| Formula | Case | Functional | Remark | O 1s BE shift (initial state only) vs. mean O BE of the defect-free film [eV] | Initial-state O 1s core-level binding energy shift relative to the same atom in the defect-free structure [eV] |
|---|---|---|---|---|---|
| InGaZnO4 in the amorphous state | O atom (bonded to 3 In and 1 Ga; 3.99 Å from the defect) at interstitial H (charge -1; as a hydroxyl; nearest metals Ga at 2.4 Å, In at 2.5 Å, In at 2.7 Å, In at 2.9 Å and In at 3.1 Å) | r2SCAN | not checked against measurements; a learned potential made the glass; metals trap two of the electrons, and in HSE06 such forms are almost never as stable as charge +1; includes a lasting rearrangement of the glass; without the cell's charged background, about 0.2 eV higher per unit of positive charge; with the core hole its sign may differ | 0.68 | -0.01 |